At the DD-r²SCANH with spin-orbit coupling level, Be2PoTe in P-4m2 shows an excess of the least direct gap over the band gap by DD-r2SCANH of 0.32 eV.